MgAgAs-type PrNiBi, (100) face, no spin
functional: r²SCAN+rVV10
surface energy σ: 1.22 J/m²

Zr4MoGe3 in I4/mcm, No. 140, (111) face
functional: r²SCAN
surface energy σ: 1.92 J/m²

NiGa16TiSn6O40 in P1, No. 1, (10-1) face, no spin
functional: r²SCAN
surface energy σ: 1.02 J/m²

CuIn17Sb6S36 in Pm, No. 6, (101) face
functional: r²SCAN
remark: may be polar
surface energy σ: 0.24 J/m²